Q: What does DD-RSH-CAM give for the Znᵢ defect in YAG (YAG) (No. 230) (remark: a further charge may be stable; a lower state may be missing; this method missed its lab check)?
A: The q_max (stable charge states) is 2 e and the lowest value of q among the stable charge states is 0.00 e.

Q: What does DD-RSH-CAM give for the Al_Ge defect in ordered Ge₀.₂₅Si₀.₇₅ (No. 115) (atomically ordered alloy) (remark: this method missed its lab check)?
A: The q_max (stable charge states) is 0.00 e and the lowest value of q among the stable charge states is -1 e.

Task: estimate the HSE06 result for the Ca_Ge defect in zinc-blende Ge₀.₅Si₀.₅ (No. 216) (remark: a further charge may be stable).
Answer: q_max (stable charge states) 0.00 e and lowest value of q among the stable charge states -2 e

Q: What does r2SCAN with HSE06 band edges give for the Ir_Si defect in beta-silicon nitride (remark: a charge may not be stable; the carriers may be the host's own)?
A: The q_max (stable charge states) is 2 e.

Q: What does DD-RSH-CAM give for the Ge_Al defect in yttrium aluminum nitride YAl₃N₄ (No. 8) (chemically ordered alloy, 2a site, 4 N neighbors, mean bond length 1.96 Å) (remark: this method missed its lab check)?
A: The q_max (stable charge states) is 1 e and the lowest value of q among the stable charge states is -1 e.

Task: estimate the DD-RSH-CAM result for the Ba_Y defect in C-type yttria (substitutional site 8a, coordination number 6 with O ligands, mean bond length at the site 2.28 Å) (remark: this method missed its lab check).
Answer: q_max (stable charge states) 1 e and lowest value of q among the stable charge states -1 e

Q: What does r2SCAN with HSE06 band edges give for the P_O defect in tetragonal zirconium dioxide (remark: this method missed its lab check)?
A: The q_max (stable charge states) is 7 e and the lowest value of q among the stable charge states is -1 e.

Q: What does DD-RSH-CAM give for the Mo_Nb defect in ferroelectric lithium niobate?
A: The q_max (stable charge states) is 1 e and the lowest value of q among the stable charge states is -2 e.

Task: estimate the r2SCAN+rVV10 with HSE06 band edges result for the Niᵢ defect in h-boron nitride (No. 194) (remark: a lower state may be missing).
Answer: q_max (stable charge states) 2 e

Task: estimate the DD-RSH-CAM result for the Sb_Ga defect in ordered Ga₀.₁₂₅Al₀.₈₇₅N (No. 8) (atomically ordered alloy) (remark: a further charge may be stable).
Answer: q_max (stable charge states) 2 e and lowest value of q among the stable charge states -2 e

Task: estimate the HSE06 result for the Pd_Si defect in sinoite (disilicon dinitride oxide) (remark: a further charge may be stable).
Answer: q_max (stable charge states) 1 e and lowest value of q among the stable charge states -4 e

Task: estimate the HSE06 result for Fe on In's site in InAl7N8 (Cm) (an ordered alloy) (remark: this method missed its lab check).
Answer: q_max (stable charge states) 1 e and lowest value of q among the stable charge states -1 e

Task: estimate the HSE06 result for the Clᵢ defect in cubic scandia (No. 206) (remark: a lower state may be missing; a further charge may be stable; this method missed its lab check).
Answer: q_max (stable charge states) 3 e and lowest value of q among the stable charge states -1 e

Q: What does DD-RSH-CAM give for the Y_Ge defect in diamond-cubic germanium (remark: this method missed its lab check)?
A: The q_max (stable charge states) is 0.00 e and the lowest value of q among the stable charge states is -1 e.

Q: What does DD-RSH-CAM give for interstitial C in Ge4Se3S (P-1) (an ordered alloy) (remark: a lower state may be missing; a charge may not be stable; a further charge may be stable; this method missed its lab check)?
A: The q_max (stable charge states) is 2 e.

Q: What does HSE06 give for interstitial Na in ScAl7N8 (Cm) (an ordered alloy) (remark: a lower state may be missing; the carriers may be the host's own; a further charge may be stable; this method missed its lab check)?
A: The q_max (stable charge states) is 1 e and the lowest value of q among the stable charge states is 0.00 e.

Task: estimate the DD-RSH-CAM result for the Zr_B defect in Al₇BN₈ (No. 8) (atomically ordered alloy) (remark: this method missed its lab check).
Answer: q_max (stable charge states) 1 e

Q: What does r2SCAN with HSE06 band edges give for the Mo_Al defect in alpha-aluminum oxide?
A: The q_max (stable charge states) is 3 e.

Task: estimate the HSE06 result for the Ba_Hf defect in hafnia (No. 29) (remark: a further charge may be stable).
Answer: q_max (stable charge states) 0.00 e and lowest value of q among the stable charge states -2 e

Task: estimate the HSE06 result for the Znᵢ defect in alpha-arsenic tritelluride (remark: a lower state may be missing; this method missed its lab check).
Answer: q_max (stable charge states) 2 e and lowest value of q among the stable charge states 0.00 e

Q: What does DD-RSH-CAM give for the Ni_W defect in 2H-tungsten disulfide (remark: this method missed its lab check)?
A: The q_max (stable charge states) is 0.00 e.

Q: What does r2SCAN with HSE06 band edges give for the W_Si defect in diamond cubic silicon (No. 227) (remark: a charge may not be stable; a further charge may be stable)?
A: The q_max (stable charge states) is 0.00 e and the lowest value of q among the stable charge states is -1 e.

Q: What does r2SCAN with HSE06 band edges give for the Er_Zr defect in ordered Hf₀.₅Zr₀.₅O₂ (No. 2) (atomically ordered alloy) (remark: this method missed its lab check)?
A: The q_max (stable charge states) is 1 e and the lowest value of q among the stable charge states is -1 e.

Task: estimate the DD-RSH-CAM result for the Clᵢ defect in alpha-germanium telluride (remark: a lower state may be missing; this method missed its lab check).
Answer: q_max (stable charge states) 0.00 e

Q: What does DD-RSH-CAM give for the Sr_Ga defect in wurtzite gallium nitride (remark: this method missed its lab check)?
A: The q_max (stable charge states) is 1 e and the lowest value of q among the stable charge states is -1 e.

Task: estimate the HSE06 result for the Si_P defect in zinc-blende aluminum phosphide (remark: not checked against measurements).
Answer: q_max (stable charge states) 1 e and lowest value of q among the stable charge states -1 e

Q: What does r2SCAN+rVV10 with HSE06 band edges give for the Znᵢ defect in indium antimonide-I (remark: a lower state may be missing; a further charge may be stable; this method missed its lab check)?
A: The q_max (stable charge states) is 2 e and the lowest value of q among the stable charge states is 0.00 e.

Task: estimate the r2SCAN+rVV10 with HSE06 band edges result for the Siᵢ defect in t-tellurium (remark: a lower state may be missing; a charge may not be stable; a further charge may be stable; this method missed its lab check).
Answer: q_max (stable charge states) 2 e

Task: estimate the DD-RSH-CAM result for the Gd_In defect in indium gallium zinc oxide (No. 160) (remark: the carriers may be the host's own; a charge may not be stable).
Answer: q_max (stable charge states) 2 e

Q: What does r2SCAN with HSE06 band edges give for the Kᵢ defect in hexagonal lanthana (remark: a lower state may be missing)?
A: The q_max (stable charge states) is 1 e and the lowest value of q among the stable charge states is 0.00 e.

Task: estimate the r2SCAN with HSE06 band edges result for the Ca_Sn defect in zinc orthostannate (No. 91) (remark: a further charge may be stable).
Answer: q_max (stable charge states) -1 e and lowest value of q among the stable charge states -2 e

Q: What does DD-RSH-CAM give for the Sc_W defect in 2H-tungsten diselenide (No. 194) (remark: this method missed its lab check)?
A: The q_max (stable charge states) is 0.00 e.